{"formula": "Na2Zn2TeO6", "sg": "C2221, orthorhombic", "xc": "DFT-HSE06", "calculated bandgap [eV]": 3.94}
{"formula": "Y5HfN6", "sg": "C2/m, monoclinic", "xc": "DFT-r2SCAN", "calculated bandgap [eV]": 0.00}
{"formula": "Sr4MgTe5", "sg": "R-3m", "xc": "r²SCAN+rVV10", "calculated bandgap [eV]": 2.00}
{"formula": "Pt7Au3Se20", "sg": "P2/m, monoclinic", "xc": "r²SCAN+rVV10", "calculated bandgap [eV]": 0.00}
{"formula": "NaCu4O5", "sg": "I4/m, tetragonal", "xc": "DFT-PBEsol", "calculated bandgap [eV]": 0.00}
{"formula": "Sr2Be2O3Te", "sg": "R32", "xc": "DFT-HSE06", "calculated bandgap [eV]": 3.76}
{"formula": "Al2(B3O7)(OH)", "sg": "Pnma", "xc": "DFT-r2SCAN", "calculated bandgap [eV]": 6.19}
{"formula": "BaSr3HfSnO7S", "sg": "C2/m, monoclinic", "xc": "DFT-HSE06", "calculated bandgap [eV]": 4.42}
{"formula": "SrCa3Se4", "sg": "Pm-3m", "xc": "r²SCAN+rVV10", "calculated bandgap [eV]": 2.49}
{"formula": "realgar (tetraarsenic tetrasulfide)", "sg": "P21/c, monoclinic", "xc": "G0W0 with spin-orbit coupling", "calculated bandgap [eV]": 2.95, "measured": "optical gap = 2.4 eV (realgar, photoconductivity)"}
{"formula": "SrCa3O4", "sg": "Pm-3m, cubic", "xc": "DFT-HSE06", "calculated bandgap [eV]": 5.02}
{"formula": "orthorhombic barium iodide", "sg": "Pnma, orthorhombic", "xc": "DFT-HSE06", "calculated bandgap [eV]": 4.41}